crystal & space group & functional & formation enthalpy [eV/atom] \\
\hline
NbCr7 & I4/mmm & GGA-PBEsol & 0.07 \\